Calculated properties

Pt2Si (Fmmm), under +1.2% of biaxial strain in the (110) plane | GGA-PBE (remark: doubtful) | N(E) within ~0.4 eV of EF: 0.280 states/eV per atom
Mo3ReS8 (Pmm2) | rev-vdW-DF2 | N(E) within ~0.4 eV of EF: 0.247 states/eV per atom
Sc2AgTiN4 (P-6m2) | r²SCAN | N(E) within ~0.4 eV of EF: 0.174 states/eV per atom
trigonal InBPAs (P3m1, trigonal), neutral arsenic on the phosphorus site (As_P), calculated in a cell of 36 atoms | revTPSS | N(E) within ~0.4 eV of EF: 0.099 states/eV per atom
tetragonal AlRu₂Ti (P4/mmm, tetragonal), silver dopant on a ruthenium site (Ag_Ru), 25% Ag-doped | DFT-LDA | N(E) within ~0.4 eV of EF: 0.373 states/eV per atom
antiperovskite InSc₃N | GGA-PBEsol | N(E) within ~0.4 eV of EF: 0.441 states/eV per atom
tetragonal InNiLiMg (I4̄m2, tetragonal) | AM05 | N(E) within ~0.4 eV of EF: 0.415 states/eV per atom
γ-MoC (P-6m2), neutral N interstitial, 36-atom cell | PW91 | N(E) within ~0.4 eV of EF: 0.228 states/eV per atom
tetragonal Zr₂CN (P4/mmm, tetragonal), hafnium dopant on a zirconium site (Hf_Zr) (next to 2 C and 4 N), substitution level 1/16 | GGA-PBEsol | N(E) within ~0.4 eV of EF: 0.238 states/eV per atom
trigonal WTa₃C₂ (P3m1, trigonal), neutral missing carbon atom (v_C) (next to 6 Ta), calculated in a cell of 24 atoms | GGA-PBEsol | N(E) within ~0.4 eV of EF: 0.466 states/eV per atom
hexagonal close-packed aluminium | DFT-LDA | N(E) within ~0.4 eV of EF: 0.404 states/eV per atom
Li4PdCdIn2 (R3m), neutral Cd vacancy, 32-atom cell | GGA-PBE | N(E) within ~0.4 eV of EF: 0.348 states/eV per atom
orthorhombic Ni₂LaSi₂ (Fmmm, orthorhombic) | GGA-PBEsol (remark: doubtful) | N(E) within ~0.4 eV of EF: 0.716 states/eV per atom
hexagonal NbTaC₂ (P6̄m2, hexagonal) | r²SCAN | N(E) within ~0.4 eV of EF: 0.415 states/eV per atom
trigonal VMoS₃Te (P3m1, trigonal), neutral tellurium on the sulfur site (Te_S) (site 3 of 3), calculated in a cell of 24 atoms | PBE+D3(BJ) | N(E) within ~0.4 eV of EF: 0.394 states/eV per atom | spin polarisation of the electronic states near the Fermi level: -19.08 % | M_tot per cell: 2.262 Bohr magnetons | highest spin moment of any atom: 0.626 Bohr magnetons
orthorhombic TiHfN₂ (Pmmn, orthorhombic) | r²SCAN | N(E) within ~0.4 eV of EF: 0.349 states/eV per atom
orthorhombic Nb₂Ta₃Si₃C₂ (Imm2, orthorhombic) | GGA-PBEsol | N(E) within ~0.4 eV of EF: 0.635 states/eV per atom
tetragonal tungsten silicide (I4/mmm, tetragonal), vanadium dopant on a tungsten site, 20% V-doped | GGA-PBE | N(E) within ~0.4 eV of EF: 0.231 states/eV per atom
trigonal GaIn₂S₄ (P3m1, trigonal) | RPBE+D3 | N(E) within ~0.4 eV of EF: 0.357 states/eV per atom
rhombohedral NiCoSi₄ (R3̄m, rhombohedral) | GGA-PBE | N(E) within ~0.4 eV of EF: 0.191 states/eV per atom
monoclinic Al₂In₄N₅P (Cm, monoclinic), germanium dopant on an aluminum site (Ge_Al) (site 2 of 2), substitution level 1/4 | DFT-LDA | N(E) within ~0.4 eV of EF: 0.101 states/eV per atom
L10 silver antimony ditelluride | GGA-PBEsol | N(E) within ~0.4 eV of EF: 0.419 states/eV per atom
Ag (Fm-3m), neutral N interstitial, 27-atom cell | GGA-PBEsol (remark: doubtful) | N(E) within ~0.4 eV of EF: 0.316 states/eV per atom
tetragonal copper dialuminide (I4/mmm, tetragonal) | rev-vdW-DF2 | N(E) within ~0.4 eV of EF: 0.345 states/eV per atom